Computed values

r2SCAN+D3(BJ)-ATM+SOC predicts that V6Au (10-10) (R-3) (6.4-Å-thick slab) has a work function φ of 4.4 eV.
HSE06 gives Y6FeSn2 (10-10) (P-62m) (7.0-Å-thick slab) a work function φ of 3.2 eV.
LDA predicts that Cl substituting for S (site 3 of 3) in a sheet of Zr4S7Se (1 in 21) (remark: doubtful) has a work function φ of 5.4 eV.
r2SCAN gives TiV5 (100) (Cmmm) (6.5-Å-thick slab) a work function φ of 4.9 eV.
PBEsol gives a thin film exposing the (100) face of SrZn2Al2 (thickness: approx. 8 Å, indexing: ordered cell) a work function φ of 3.7 eV.
HSE06 gives a thin film exposing the (110) face of yttrium disilicide (~8 Å thick, outermost Y replaced by Sc) a work function φ of 4.0 eV.
r2SCAN predicts that the (11-20) surface of BaPdGe2 (R-3m) (12.8 Å film) has a work function φ of 3.3 eV.
HSE06 predicts that NbVB (001) (I4/mmm) (13.0-Å-thick slab) has a work function φ of 3.4 eV.
HISS gives Hf6MnZn5 (001) (Immm) (6.8-Å-thick slab) a work function φ of 4.6 eV.
vdW-DF-cx gives the (10-10) surface of HfN (P63/mmc) (5.4 Å film) (remark: doubtful) a work function φ of 3.4 eV. In experiments on HfN (Fm-3m), the work function is 3.7 eV.
PBEsol predicts that ScIrGa2 (110) (Cmcm) (7.7-Å-thick slab) has a work function φ of 3.6 eV.
r2SCAN gives La2NTe (001) (P4/nmm) (9.3-Å-thick slab) a work function φ of 1.6 eV.
HSE06 gives BaPdInSn2 (100) (I4mm) (4.8-Å-thick slab) a work function φ of 3.6 eV.
r2SCAN gives YZr5In6 (001) (Immm) (6.7-Å-thick slab) a work function φ of 3.9 eV.
vdW-DF-C09 predicts that Ti8In (001) (I4/mmm) (7.8-Å-thick slab) has a work function φ of 3.3 eV.
PBEsol gives Pd3Ge (010) (Pnma) (7.8-Å-thick slab) a work function φ of 4.6 eV.
mBEEF gives Pt2Al (100) (Pnma) (8.1-Å-thick slab) a work function φ of 4.9 eV.
PBEsol predicts that YZrAs (100) (P4/nmm) (6.1-Å-thick slab) has a work function φ of 3.6 eV.
optPBE-vdW predicts that ZrAu2Al (110) (Fm-3m) (7.0-Å-thick slab) has a work function φ of 4.5 eV.
LDA gives WFePt2 (100) (I4/mmm) (7.5-Å-thick slab) a work function φ of 5.4 eV.
optB88-vdW gives a thin film exposing the (11-20) face of InGaTe (approximately 8 Å thick) a work function φ of 4.0 eV.
LDA gives Ti3VC3 (001) (Cmcm) (4.3-Å-thick slab) a work function φ of 4.4 eV.
PBEsol predicts that a 2D form of zirconium monochloride has a work function φ of 4.4 eV.
r2SCAN gives BaPd2InGe (100) (P4/nmm) (9.0-Å-thick slab) a work function φ of 3.3 eV.